Simulation summary

Compound, Symmetry, System, Functional, Remark, Result
low cristobalite (SiO2), -, -1% [001] uniaxial strain, SevenNet-l3i5 (machine-learned potential), -, strain energy per atom 0.214 meV/atom; axial stress under uniaxial loading (tensile positive) -0.446 GPa
Ge3Si3N8, P-6, +3% [1-100] uniaxial strain, PBEsol, doubtful, strain energy per atom 7.826 meV/atom